DFT-r2SCAN run on Ca3Hf5C5O3 (P4/nmm) finished: total magnetic moment per atom = 0.00 μ_B/atom
r2SCAN+rVV10 run on Mg3TeSe2 (Cmcm) finished: total magnetic moment per atom = 0.00 μ_B/atom
DFT-r2SCAN run on Sc13Ge16 (Cmcm) finished: total magnetic moment per atom = 0.00 μ_B/atom
DFT-r2SCAN run on Ti7WC8 (P63/mmc) finished: total magnetic moment per atom = 0.00 μ_B/atom
DFT-r2SCAN run on VW (Fd-3m) finished: total magnetic moment per atom = 0.00 μ_B/atom
DFT-r2SCAN run on Ni7CuSi4 (Pm) finished: total magnetic moment per atom = 0.00 μ_B/atom
DFT-r2SCAN run on Ti4Ge3Sb5 (P-42m) finished: total magnetic moment per atom = 0.00 μ_B/atom
DFT-r2SCAN run on Sr2CoMoO6 (I4/m) (remark: the magnetic order is undecided) finished: total magnetic moment per atom = 0.00 μ_B/atom